Calculated properties

[DFT-HSE06] Co2Al2Ge [P-3m1] (remark: without LO-TO splitting): highest optical phonon frequency at Γ = 382 cm-1
[DFT-PBEsol] CdCoCu₄O₆ [Pmm2] (remark: not the ground state; without LO-TO splitting): highest optical phonon frequency at Γ = 555 cm-1
[GAM] CuGa3As2Te2 [P-4m2], +1% biaxial strain in the (110) plane (remark: without LO-TO splitting): highest optical phonon frequency at Γ = 233 cm-1
[DFT-r2SCAN] In₃NP₂ [Imm2] (remark: without LO-TO splitting): highest optical phonon frequency at Γ = 512 cm-1
[PET-OMat-S (machine-learned potential)] Cs₂V₂Br₅Cl [Amm2] (remark: not the ground state; without LO-TO splitting): highest optical phonon frequency at Γ = 279 cm-1
[DFT (LDA)] SrTe [P6₃/mmc] (remark: without LO-TO splitting): highest optical phonon frequency at Γ = 169 cm-1
[DFT-HSE06] Zn₃HfTi₂N₆ [C2/m] (remark: without LO-TO splitting): highest optical phonon frequency at Γ = 695 cm-1
[MACE-MPA-0 (machine-learned potential)] HfAgSn [P6₃mc] (remark: without LO-TO splitting): highest optical phonon frequency at Γ = 187 cm-1